First-principles data

Compound, System, Theory, Remark, Hirshfeld charge of Co in the first product [e]
the gas-phase abstraction Co(tmeda)Cl2 + NH2 → Co(CH3N(CH2)CH2CH2N(CH3)CH3)Cl2 + NH3, tmeda: tetramethylethylenediamine, ωB97X-D3(BJ), spin-contaminated, 0.19